DFT results

* Ti7IrSi8 [Pm, #6], (001) in-plane biaxial strain of +1%, no out-of-plane cell relaxation: DFT-PBEsol mean nearest-neighbour distance 2.488 Å, minimum first-shell coordination distance d_min of Ti 2.514 Å, longest Ti bond length in the first coordination shell 2.743 Å
* ZrMoN2 [R-3m], at 10 GPa: PET-OMat-S (machine-learned potential) atomic volume 10.7 Å^3/atom
* NiN6H12O4 [C2/m, #12]: HSE03 calculated band gap Eg 3.11 eV
* lead(II) chloride, atomically thin sheet, -0.5% uniaxial strain along the shortest lattice vector: DFT-HSE06 calculated lowest direct band-gap energy E_dir 4.729 eV